Simulation summary

formula & space group & system & functional & remark & ΔE$_{sub}$ [eV] \\
\hline
Au & Im-3m & Rh substituting for Au, 1 in 32 & DFT-r2SCAN & - & 0.58 \\
cubic TiNbCo$_{6}$ & Fm-3m & zirconium at the titanium position ($\mathrm{Zr_{Ti}}$), 1 in 4 & DFT-PBEsol & - & 0.44 \\
tetragonal Ti$_{3}$Se$_{2}$ & I4/mmm & phosphorus at the selenium position ($\mathrm{P_{Se}}$), 1 in 10 & PET-OMat-S (machine-learned potential) & doubtful: it includes the strain energy of another functional's geometry & 0.58 \\
trigonal BaLaZn$_{2}$Si$_{2}$ & P-3m1 & cadmium at the zinc position ($\mathrm{Cd_{Zn}}$), 1 in 8 & r2SCAN+SOC & - & 0.38 \\
hexagonal NbNiSn & P6$_{3}$/mmc & zinc at the tin position ($\mathrm{Zn_{Sn}}$), 1 in 12 & SOGGA11 & - & 0.41 \\
trigonal MoN & P3m1 & lanthanum at the molybdenum position ($\mathrm{La_{Mo}}$), 1 in 18 & DFT-PBEsol & - & 1.29 \\
Co2PdSi2 & P4/mbm & Bi substituting for Si, 1 in 12 & DFT-HSE06 & doubtful: it includes the strain energy of another functional's geometry & 3.68 \\
Ru2Al3 & I4/mmm & Mn substituting for Al (next to 6 Al and 8 Ru), 1 in 15 & PET-OMat-S (machine-learned potential) & - & 1.19 \\
Mn2Co21B6 & Fm-3m & C substituting for B, 1 in 6 & PET-OMat-S (machine-learned potential) & - & 1.10 \\
Pd2Zn3 & R-3m & In substituting for Zn (next to 6 Pd and 8 Zn), 1 in 21 & MACE-MPA-0 (machine-learned potential) & - & 0.27 \\
cubic Sc$_{4}$Si$_{3}$ & I-43d & germanium at the silicon position ($\mathrm{Ge_{Si}}$), 1 in 12 & SevenNet-l3i5 (machine-learned potential) & - & -0.30 \\
MgHfZn11 & P-1 & Al substituting for Zn (next to 10 Zn), 1 in 22 & PET-OMat-S (machine-learned potential) & - & 0.11 \\
In2PAs & R3m & S substituting for P (site 1 of 4), 1 in 12 & DFT-r2SCAN & - & 0.17 \\
tetragonal SnSe & I4/mmm & sulfur at the selenium position ($\mathrm{S_{Se}}$), 1 in 18 & MACE-MPA-0 (machine-learned potential) & - & 0.00 \\
wurtz-stannite Cu$_{2}$CdSiS$_{4}$ & - & platinum at the silicon position ($\mathrm{Pt_{Si}}$), 1 in 4 & MACE-MPA-0+D3(BJ) (machine-learned potential) & - & 2.80 \\
cubic BaFeAl$_{3}$ & Pm-3m & copper at the iron position ($\mathrm{Cu_{Fe}}$), 1 in 7 & DFT-r2SCAN & - & 0.91 \\
trigonal W$_{2}$Mo$_{4}$C$_{5}$Si & P3m1 & tin at the silicon position ($\mathrm{Sn_{Si}}$), 1 in 4 & rev-vdW-DF2 & doubtful: it includes the strain energy of another functional's geometry & 2.61 \\
monoclinic Hf$_{2}$Nb$_{3}$C$_{5}$ & C2/m & tungsten at the niobium position ($\mathrm{W_{Nb}}$) (site 2 of 2), 1 in 9 & DFT-r2SCAN & - & 1.65 \\
rhombohedral MgCrO$_{3}$ & R-3 & bismuth at the chromium position ($\mathrm{Bi_{Cr}}$), 1 in 8 & DFT-HSE06 & doubtful: the cells may be in different spin or electronic states, so their differences needn't come from the stated change & 0.04 \\
trigonal ordered W$_{0.5}$Mo$_{0.5}$S$_{0.5}$Te$_{1.5}$ & P3m1 & phosphorus at the sulfur position ($\mathrm{P_{S}}$) (next to 3 Mo), 1 in 6 & DFT-r2SCAN & doubtful: it includes the strain energy of another functional's geometry & 1.30 \\
Ti$_{2}$GaC MAX phase & - & tantalum at the titanium position ($\mathrm{Ta_{Ti}}$), 1 in 16 & r2SCAN+SOC & - & 0.24 \\
Fe2AlGe & Fm-3m & Cr substituting for Fe, 1 in 16 & DFT-r2SCAN & doubtful: the cells may be in different spin or electronic states, so their differences needn't come from the stated change & -0.34 \\
L12 AuCu$_{3}$ & Pm-3m & nickel at the copper position ($\mathrm{Ni_{Cu}}$), 1 in 24 & BEEF-vdW & - & 0.14 \\
CdSe & Fm-3m & Sb substituting for Cd, 1 in 16 & vdW-DF & doubtful: it includes the strain energy of another functional's geometry & 0.44 \\
monoclinic La$_{2}$C$_{2}$N$_{4}$O & C2/c & strontium at the lanthanum position ($\mathrm{Sr_{La}}$), 1 in 8 & r2SCAN+SOC & - & 3.25 \\
hexagonal NbAu$_{2}$ & P6/mmm & sodium at the niobium position ($\mathrm{Na_{Nb}}$), 1 in 9 & DFT-HSE06 & doubtful & 0.70 \\
wurtzite ZnSe & P6$_3$mc, no. 186 & substitutional boron on the zinc site, on 1 of 18 sublattice sites & DFT (LDA) & doubtful: it includes the strain energy of another functional's geometry & 3.32 \\
Zr2Ti2GeSi & P4mm & In substituting for Si, 1 in 4 & SOGGA & - & 2.35 \\
rhombohedral Nb$_{2}$CSb & R-3m & germanium at the antimony position ($\mathrm{Ge_{Sb}}$), 1 in 13 & DFT-PBEsol & doubtful & -0.01 \\
Ag6Al5 & Cm & Ge substituting for Al (next to 4 Ag and 8 Al), 1 in 15 & DFT-r2SCAN & - & 0.59 \\
TaWSSe3 & Cm & Sb substituting for Se (site 1 of 6), 1 in 12 & HSE06+D3(BJ) & doubtful: it includes the strain energy of another functional's geometry & 1.98 \\
tetragonal Pt$_{9}$Pd$_{2}$Sb & P4/mmm & gold at the palladium position ($\mathrm{Au_{Pd}}$), 1 in 8 & DFT-HSE06 & - & 0.25 \\